Calculated properties

Formula; Symmetry; Case; Theory; Remark; Result
Pb3Sn2S4Se; No. 160; +0.8% biaxial strain in the (0001) plane; LDA; -; volume 25 Å^3/atom
MgCd2HgTe4; No. 156; -; PBEsol; -; "hole conductivity effective mass (directional harmonic mean) 0.116 mₑ; Voigt–Reuss–Hill shear modulus 12.97 GPa; VRH-averaged elastic modulus E 35.09 GPa; elastic stiffness constant C11 58.81 GPa; elastic stiffness constant C12 33.61 GPa"
Nb3V3C5N; P4/mmm; -; r2SCAN; -; formation energy per atom -0.7 eV/atom
HfNbSn; Fmm2; -; PBEsol+DMFT; -; "maximum long-time d-shell magnetic moment in the paramagnetic phase 0.203 Bohr magnetons; instantaneous d-shell moment (maximum over sites) 1.770 Bohr magnetons; ratio of the quasiparticle effective mass to the band mass 1.103"
Zn3HgSe2STe; No. 6; -; r2SCAN; -; formation energy per atom -0.6 eV/atom
VReP2; No. 164; -; PBEsol+DMFT; -; "maximum long-time d-shell magnetic moment in the paramagnetic phase 0.195 Bohr magnetons; instantaneous d-shell moment (maximum over sites) 1.823 Bohr magnetons; ratio of the quasiparticle effective mass to the band mass 1.156"
LaAgOSe; No. 129; -2% uniaxial strain along [001]; PBEsol; -; lowest zone-center optical phonon frequency (negative if imaginary) 50.21 cm^-1
LaCu2HgSi; No. 107; -; optB86b-vdW; -; calculated VBM–CBM gap 0.0 eV
cesium hexafluoroosmate(V); No. 166; -; WC; -; formation energy per atom -2.3 eV/atom
La4CuIn3; Pmm2; +0.5% uniaxial strain along [010]; HSE06; -; calculated VBM–CBM gap 0.0 eV
LuO; P63/mmc; -; PBEsol; -; volume 13 Å^3/atom
Al4As3Sb; R3m; -; PBEsol; -; "hole conductivity effective mass (directional harmonic mean) 0.252 mₑ; Voigt–Reuss–Hill shear modulus 36.05 GPa; VRH-averaged elastic modulus E 91.51 GPa; elastic stiffness constant C11 120.3 GPa; elastic stiffness constant C12 41.35 GPa"
PtIn2; No. 225; +3% shear strain between [110] and [001]; LDA; -; calculated VBM–CBM gap 0.0 eV
Nb6Pt3Cu2Ni; No. 12; -; PBEsol; -; "longitudinal sound velocity vl (polycrystalline) 5.257 km/s; aggregate shear-wave velocity VS 2.659 km/s; Debye characteristic temperature from elastic data 359.0 K"
KTlPdCl3Br; No. 6; -; r2SCAN+SOC; -; volume 31 Å^3/atom
CaB2HfO6; No. 167; -; r2SCAN; -; static k value 10
Cs2K2OIBr; No. 107; on the lattice of Cs2Rb2OIBr; DSH; -; calculated VBM–CBM gap 4.6 eV
Ag3Sc2InSe6; No. 12; -; HSE06; -; calculated VBM–CBM gap 1.9 eV
KRbZnSnTe4; I222; -; PET-MAD-S 1.6 (machine-learned potential); -; volume 35 Å^3/atom
Li2MgHgAs2; P-4m2; -; PET-OMAD-S (machine-learned potential); without LO-TO splitting; highest-frequency Γ mode without LO–TO splitting 354 cm^-1
L12 CrNi3; No. 221; +2% uniaxial strain along [001], other dimensions held; AM05; -; "N(E) within ~0.2 eV of EF 1.169 states/eV per atom; average electron speed at the Fermi level 2.020 10⁵ m/s; spin polarisation near the Fermi level 81.15 %; highest spin magnetic moment among all atomic sites 2.099 Bohr magnetons; strain-induced change in total energy 4.148 meV per atom; uniaxial stress (+ tensile, − compressive) 6.200 GPa"
AlAsSiSe; No. 156; +1% uniaxial strain along [11-20]; HSE06+D3; -; "cell parameter a 3.709 Å; c-axis length 8.133 Å; theoretical density 3.560 g/cc; mean nearest-neighbour distance 2.405 Å; minimum first-shell distance around Al 2.420 Å; longest Al–neighbour distance in the first coordination sphere 2.426 Å"
Hf3TiP4; No. 156; at 2.5 GPa; MACE-MPA-0 (machine-learned potential); without LO-TO splitting; highest-frequency Γ mode without LO–TO splitting 360 cm^-1
GaBP2; No. 160; +1% biaxial strain in the (10-10) plane; LDA; -; "strain-induced change in total energy 2.552 meV per atom; average in-plane normal stress (+ tensile, − compressive) 2.710 GPa"
SrMgPtGe2; No. 119; +2.25% biaxial strain in the (001) plane, other dimensions held; PET-MAD-S 1.6 (machine-learned potential); without LO-TO splitting; highest-frequency Γ mode without LO–TO splitting 276 cm^-1
NaAgLiSb; No. 186; -1% biaxial strain in the (0001) plane; HSE06; -; "calculated Eg (direct) 0.324 eV; strain-induced change in total energy 1.395 meV per atom; average in-plane normal stress (+ tensile, − compressive) -0.948 GPa"
AgY2Sc; P4/mmm; -; LDA; -; calculated VBM–CBM gap 0.0 eV
Sr2MgZn; No. 123; -; HSE06; -; volume 34 Å^3/atom
AlGa; P-6m2; -; r2SCAN; doubtful; average electron speed at the Fermi level 15.89 10⁵ m/s
CaHfF6; No. 12; -; DSH; -; calculated Eg (direct) 14.06 eV
CaAl2Ge2; No. 164; -; HSE06; -; N(E) within ~0.2 eV of EF 0.041 states/eV per atom
LaAuS2; No. 12; -; PBEsol; -; static k value 14